Calculated properties

PBEsol on HSE06 geometries predicts that the model's 7 Si atoms bonded to two O and two Si in the Si in a stack of SiO$_2$/Si(001) stack (structure 4) (remark: atoms' shifts narrowly missed their lab check; one small model of the interface; the frozen core made Si's shifts 12% too large in test molecules) has an average initial-state Si 2p core-level shift relative to the mean binding energy inside the silicon of 0.86 eV, a lowest initial-state shift ΔE$_B$ of the Si 2p level relative to its mean in the interior of the silicon of 0.59 eV and a maximum initial-state contribution to the Si 2p binding-energy shift relative to the average line in the Si interior of 1.02 eV.
PBEsol on HSE06 geometries gives the model's 2 Si atoms bonded to three C and one H in the 4H-SiC in a stack of SiO$_2$-covered 4H-SiC(1$\bar{1}$00) (remark: atoms' shifts narrowly missed their lab check; one small model of the interface; the frozen core made Si's shifts 12% too large in test molecules) a mean initial-state Si 2p binding-energy shift (relative to the mean line inside the 4H-SiC) of -0.43 eV, a lowest initial-state Si 2p binding-energy shift (relative to the mean line inside the 4H-SiC) of -0.54 eV and a highest initial-state Si 2p binding-energy shift (relative to the mean line inside the 4H-SiC) of -0.33 eV.
PBEsol on HSE06 geometries gives the model's 2 Si atoms bonded to three Si and one H in the Si0.75Ge0.25 in a stack of SiO2 on Si0.75Ge0.25(110) strained to Si (remark: atoms' shifts narrowly missed their lab check; one small model of the interface; the frozen core made Si's shifts 12% too large in test molecules) a mean initial-state Si 2p core-level shift (CLS), referenced to the average BE inside the Si$_{0.75}$Ge$_{0.25}$ of -0.44 eV, a minimum initial-state Si 2p core-level shift relative to the mean line inside the Si$_{0.75}$Ge$_{0.25}$ of -0.54 eV and a highest initial-state contribution to the Si 2p XPS shift from the mean line inside the Si$_{0.75}$Ge$_{0.25}$ of -0.35 eV.
PBEsol on HSE06 geometries gives the model's 8 Si atoms bonded to two N and two O in the amorphous Si3N4 in a stack of SiO2 on Si3N4 (remark: atoms' shifts narrowly missed their lab check; one small model of the interface; the frozen core made Si's shifts 12% too large in test molecules) a mean initial-state Si 2p BE shift vs. the mean line inside the a-Si$_3$N$_4$ of 0.28 eV, a lowest initial-state Si 2p BE shift with respect to the average line position inside the a-Si$_3$N$_4$ of -0.05 eV and a maximum Si 2p binding-energy shift in the initial-state approximation, referenced to the mean in the amorphous Si$_3$N$_4$ interior of 0.62 eV.
PBEsol on HSE06 geometries gives the model's 11 Si atoms bonded to three N and one O in the amorphous Si2N2O in a stack of (001)Si/Si$_2$N$_2$O structure (remark: atoms' shifts narrowly missed their lab check; one small model of the interface; the frozen core made Si's shifts 12% too large in test molecules; includes this model's interface dipole) an average initial-state Si 2p core-level shift relative to the mean binding energy inside the silicon of 1.19 eV, a lowest initial-state shift ΔE$_B$ of the Si 2p level relative to its mean in the interior of the silicon of 0.66 eV and a maximum initial-state contribution to the Si 2p binding-energy shift relative to the average line in the Si interior of 1.83 eV.
PBEsol on HSE06 geometries predicts that the model's 2 Si atoms bonded to one Ge, one H, one O and one Si in the Si0.5Ge0.5 in a stack of HfO$_2$/SiO$_2$ on strained Si$_{0.5}$Ge$_{0.5}$(001) with the in-plane lattice constant of Si (remark: atoms' shifts narrowly missed their lab check; one small model of the interface; the alloy is an ordered stand-in; the frozen core made Si's shifts 12% too large in test molecules) has a mean initial-state Si 2p core-level shift (CLS), referenced to the average BE inside the Si$_{0.5}$Ge$_{0.5}$ of 0.22 eV, a minimum initial-state Si 2p core-level shift relative to the mean line inside the Si$_{0.5}$Ge$_{0.5}$ of 0.19 eV and a highest initial-state contribution to the Si 2p XPS shift from the mean line inside the Si$_{0.5}$Ge$_{0.5}$ of 0.24 eV.